First-principles data

According to PET-OMAD-S (machine-learned potential), CuIrTiW in No. 99 has a formation energy per atom of -0.16 eV/atom.
According to DFT-LDA, As₂BIn₂P in No. 119 has a formation energy per atom of 0.10 eV/atom.